Calculated properties

Formula, Case, Functional, Remark, "Log10 of the backward rate constant in s⁻¹ (300 °C, per site at unit coverages)"
reaction Ir(EtCp)(chd)* → Ir(cyclo[CH2CHCHCHCHCH])(EtCp)* + H* on Ir(100), "chd: 1,3-cyclohexadiene", harmonic transition-state theory on RPBE//rev-vdW-DF2, "an adsorbate's ring lies on the surface, and has nearly left its metal", -13.6